First-principles data

Crystal & Symmetry & Case & Method & Remark & Result & measured \\
\hline
La$_2$PtSe & R-3m & sulfur substitutional on selenium, 1 in 7 & HSE06 & - & N(E) within ~0.4 eV of E$_F$ 0.571 states/eV per atom & - \\
SrAu$_2$Ga$_2$ & Cmme & aluminum substitutional on gallium (5-fold site), 1 in 12 & PET-OMAD-S (machine-learned potential) & - & energy of substitution -0.1 eV & - \\
Hf$_2$Zr$_2$PtAu$_3$ & I4mm & - & r2SCAN & - & V/N 19 Å³/atom & - \\
Ca$_3$Ag$_2$Zn$_7$ & C2/m & neutral calcium on the silver site, 36-atom cell & N12 & - & N(E) within ~0.4 eV of E$_F$ 0.469 states/eV per atom & - \\
La$_3$In$_2$Ga(10-10) surface & P-3m1 & 14.1 Å film & LDA & - & electron work function 3.3 eV & - \\
Ti3TaN & Pm-3m & neutral N vacancy, 40-atom cell & PBEsol & - & N(E) within ~0.4 eV of E$_F$ 0.742 states/eV per atom & - \\
Cr$_8$Ru & I4/mmm & - & HSE12 & - & N(E) within ~0.2 eV of E$_F$ 0.519 states/eV per atom & - \\
AlSCl & P2$_1$/m & neutral chlorine monovacancy, 48-atom cell & r2SCAN+D3(BJ)-ATM & - & total spin moment per cell 1 μ_B; maximum spin magnetic moment on a single atom 0.294 μ_B & - \\
NbSi$_4$C$_5$ & I-4m2 & neutral silicon on the niobium site, 50-atom cell & PBEsol & doubtful: the cells may differ in a second way, such as a distortion that only some of them made, so their differences needn't come from the stated change & N(E) within ~0.4 eV of E$_F$ 0.171 states/eV per atom & - \\
Cr2RhN & R3m & (11-20) surface, 4.0 Å film & r2SCAN+rVV10 & - & N(E) within ~0.2 eV of E$_F$ 1.259 states/eV per atom & - \\
AgSbO3 & C2/m & - & HSE06 & - & theoretical width of the largest electronic gap close to E$_F$ 1.741 eV; theoretical energy gap between occupied and unoccupied states 1.741 eV & AgSbO3 (phase not stated): band gap 2.4 eV \\
Zn3SSe2 & Cm & neutral S-on-Se antisite (site 3 of 4), 36-atom cell, from the pure elements & PBEsol+D3(BJ) & doubtful: it includes the strain energy of another functional's geometry & formation energy -0.6 eV & - \\
CoNi$_2$(0 0 1) surface & Immm & 14.7 Å film & LDA & doubtful: it includes the strain energy of another functional's geometry & surface energy 3.0 J m⁻² & - \\
Zr$_3$VS$_8$ & R-3m & freestanding sheet, 2 layers & LDA & - & theoretical band gap 0.0 eV & - \\
HfTiCu & P4/nmm & (110) surface, 10.8 Å film & HISS & doubtful: it includes the strain energy of another functional's geometry & surface energy 2.2 J m⁻² & - \\
Sn$_2$TeSe$_6$ & C2/m & freestanding sheet, 2 layers & r2SCAN+rVV10 & - & IP 5.7 eV & - \\
CsPbI$_3$ & Cmcm & - & PBEsol & - & shear modulus (VRH average) 6.42 GPa; VRH Young's modulus 16.85 GPa; Poisson's ratio (Voigt–Reuss–Hill average) 0.313; polycrystalline P-wave velocity 2.090 km s⁻¹; shear sound speed (polycrystalline) 1.090 km s⁻¹; Debye temperature from elastic constants 102.6 K & - \\
Al$_2$InGaSe$_2$S$_2$ & Cm & - & HSE06+D3 & - & theoretical band gap 2.3 eV & - \\
Sc$_4$RuAg$_3$ & P4/mmm & - & HSE06 & - & N(E) within ~0.2 eV of E$_F$ 0.587 states/eV per atom & - \\
NbV$_2$(10-10) surface & P6$_3$/mmc & 4.4 Å film & HSE12s & - & N(E) within ~0.2 eV of E$_F$ 1.074 states/eV per atom & - \\
wolframite-type InVO$_4$ & - & phosphorus substitutional on indium, 1 in 4 & MGGAC & - & total spin moment per cell 1.974 μ_B; maximum spin magnetic moment on a single atom 1.805 μ_B & - \\
SrRuGe3 & P63/mmc & - & r2SCAN+SOC & - & N(E) within ~0.4 eV of E$_F$ 0.359 states/eV per atom & - \\
W$_2$As$_3$ & C2/m & iridium substitutional on tungsten (8-fold site), 1 in 12 & vdW-DF2 & doubtful: it includes the strain energy of another functional's geometry & energy of substitution -0.1 eV & - \\
Ga2Al5N7 & R3m & - & MACE-MPA-0+D3(BJ) (machine-learned potential) & - & shear modulus (VRH average) 112.4 GPa; VRH Young's modulus 283.2 GPa; single-crystal elastic constant C11 381.6 GPa; single-crystal elastic constant C12 119.6 GPa; single-crystal elastic constant C13 86.06 GPa; single-crystal elastic constant C33 419.7 GPa & - \\